First-principles data

r2SCAN meta-GGA gives a (110)-oriented Ni3RuY4 surface (P4/mmm) (7.1 Å film) an electronic density of states near the Fermi level (within about 0.2 eV) of 0.859 states/eV per atom.

rMS-RPBEl gives the (110) surface of C54 TiSi2 (Fddd) (6.2 Å film) an electronic density of states near the Fermi level (within about 0.2 eV) of 0.450 states/eV per atom.

HSE06 hybrid DFT predicts that a (110)-oriented InAu2Mg3 surface (Pmc2_1) (7.9 Å film) (remark: doubtful) has an electronic density of states near the Fermi level (within about 0.2 eV) of 0.315 states/eV per atom.

DFT (PBEsol) gives the (100) surface of YCoGe2 (Cmcm) (6.1 Å film) an electronic density of states near the Fermi level (within about 0.2 eV) of 0.802 states/eV per atom.

PBEsol+SOC predicts that a (001)-oriented slab of InRh2Ta2 (about 8 Å thick (on the ordered crystal's own axes), with Nb for the outermost Ta) has an electronic density of states near the Fermi level (within about 0.2 eV) of 1.067 states/eV per atom.

r2SCAN meta-GGA predicts that a (11-20)-oriented slab of CuPdLa2O6 (about 8 Å thick, with Se for the outermost O) (remark: doubtful: a missing or small moment may come from starting with too little spin, or none) has an electronic density of states near the Fermi level (within about 0.2 eV) of 0.342 states/eV per atom.

AM05 gives Mo8V (I4/mmm) an electronic density of states near the Fermi level (within about 0.2 eV) of 0.556 states/eV per atom.

DFT (PBEsol) predicts that a (110)-oriented slab of AgZrMg (about 12 Å thick (on the ordered crystal's own axes), with Zn for the outermost Ag) has an electronic density of states near the Fermi level (within about 0.2 eV) of 0.749 states/eV per atom.

HSE06 hybrid DFT predicts that a (110)-oriented SnInZn surface (F-43m) (13.9 Å film) (remark: doubtful) has an electronic density of states near the Fermi level (within about 0.2 eV) of 0.409 states/eV per atom.

r2SCAN meta-GGA gives the (001) surface of Au3Sn2Ge2 (C2/m) (12.5 Å film) an electronic density of states near the Fermi level (within about 0.2 eV) of 0.423 states/eV per atom.

DFT (PBEsol) gives V3Ti (P4/nmm) an electronic density of states near the Fermi level (within about 0.2 eV) of 1.728 states/eV per atom.

MVS gives IrTaSr (P4/nmm) an electronic density of states near the Fermi level (within about 0.2 eV) of 0.630 states/eV per atom.

DFT (PBEsol) predicts that a (100)-oriented Rh2Mg2Sr surface (P4/mbm) (3.9 Å film) has an electronic density of states near the Fermi level (within about 0.2 eV) of 0.374 states/eV per atom.

r2SCAN meta-GGA gives a (100) film of CaFe2SiP (about 8 Å thick, with Ba for the outermost Ca) (remark: doubtful: the cell isn't fully relaxed) an electronic density of states near the Fermi level (within about 0.2 eV) of 0.531 states/eV per atom, a spin polarization near the Fermi level of -27.57 % and a maximum local spin moment of 2.440 Bohr magnetons.

DFT (PBEsol) predicts that a (110) film of Ir2Co (about 9 Å thick ({100} on the underlying cubic axes), with Ni for the outermost Co) has an electronic density of states near the Fermi level (within about 0.2 eV) of 1.230 states/eV per atom, a spin polarization near the Fermi level of -5.19 % and a maximum local spin moment of 1.157 Bohr magnetons.

HISS predicts that a (101)-oriented slab of ZnW4Ta5 (about 13 Å thick ({510} on the underlying cubic axes), with V for the outermost Ta) has an electronic density of states near the Fermi level (within about 0.2 eV) of 0.480 states/eV per atom, a spin polarization near the Fermi level of 7.61 % and a maximum local spin moment of 2.360 Bohr magnetons.

r2SCAN+rVV10 predicts that a (010)-oriented Ti4MgN5 surface (Immm) (4.2 Å film) has an electronic density of states near the Fermi level (within about 0.2 eV) of 0.298 states/eV per atom.

DFT-LDA gives CuAg4S2 (R-3m) an electronic density of states near the Fermi level (within about 0.2 eV) of 0.340 states/eV per atom.

HSE06 hybrid DFT gives the (10-10) surface of TaMo2N3 (P-31m) (8.6 Å film) an electronic density of states near the Fermi level (within about 0.2 eV) of 0.389 states/eV per atom.

DFT (PBEsol) predicts that the (10-10) surface of Mn2ZnC (P63/mmc) (4.9 Å film) has an electronic density of states near the Fermi level (within about 0.2 eV) of 0.701 states/eV per atom and a maximum local spin moment of 2.419 Bohr magnetons.

HSE06 hybrid DFT gives a (110)-oriented Sc2S surface (P4/nmm) (10.2 Å film) an electronic density of states near the Fermi level (within about 0.2 eV) of 0.469 states/eV per atom.

HSE06 hybrid DFT predicts that a (001)-oriented BiUTe surface (P4/nmm) (8.9 Å film) has an electronic density of states near the Fermi level (within about 0.2 eV) of 0.379 states/eV per atom, a spin polarization near the Fermi level of 70.88 % and a maximum local spin moment of 2.756 Bohr magnetons.

DFT-LDA gives CuAgLaGe2 (I-4m2) an electronic density of states near the Fermi level (within about 0.2 eV) of 0.263 states/eV per atom.

r2SCAN meta-GGA predicts that the (010) surface of TiMo (Pmmn) (7.9 Å film) has an electronic density of states near the Fermi level (within about 0.2 eV) of 1.029 states/eV per atom.

DFT (PBEsol) gives NiLa2S (Cmcm) an electronic density of states near the Fermi level (within about 0.2 eV) of 0.740 states/eV per atom, a Voigt–Reuss–Hill shear modulus of 26.14 GPa, a Young's modulus (Voigt–Reuss–Hill average) of 68.97 GPa, a νH of 0.319, a polycrystalline longitudinal sound velocity of 3.909 km/s and an aggregate shear-wave velocity VS of 2.015 km/s.

LDA+SOC gives MoW6 (C2/m) an electronic density of states near the Fermi level (within about 0.2 eV) of 0.469 states/eV per atom.

optB88-vdW gives a (101)-oriented Hf3Ge2 surface (P4/mbm) (4.9 Å film) an electronic density of states near the Fermi level (within about 0.2 eV) of 0.820 states/eV per atom.

r2SCAN meta-GGA predicts that a (110)-oriented ZnPt2Sc surface (P4/mmm) (9.3 Å film) has an electronic density of states near the Fermi level (within about 0.2 eV) of 0.306 states/eV per atom.

r2SCAN meta-GGA predicts that the (100) surface of Ca2Ag3In2 (C2/m) (15.3 Å film) has an electronic density of states near the Fermi level (within about 0.2 eV) of 0.539 states/eV per atom.

HSE03 gives a (110)-oriented inverse Heusler CoMn2Sb surface (4.2 Å film) an electronic density of states near the Fermi level (within about 0.2 eV) of 0.297 states/eV per atom, a spin polarization near the Fermi level of -22.38 % and a maximum local spin moment of 4.113 Bohr magnetons.

HSE06 hybrid DFT predicts that a (001)-oriented LaSr2F8 surface (Immm) (12.1 Å film) has an electronic density of states near the Fermi level (within about 0.2 eV) of 0.309 states/eV per atom.

DFT (PBEsol) predicts that IrBaGeO6 (P312) (remark: not the ground state) has an electronic density of states near the Fermi level (within about 0.2 eV) of 0.638 states/eV per atom, a spin polarization near the Fermi level of 34.53 % and a maximum local spin moment of 0.715 Bohr magnetons.